formula & symmetry & functional & high-frequency dielectric constant ε∞ (r2SCAN) \\
\hline
PdTeCl & Pmmn, #59 & DFT-r2SCAN & 11.40 \\
montebrasite (LiAl(PO4)(OH)) & - & DFT-r2SCAN & 2.64 \\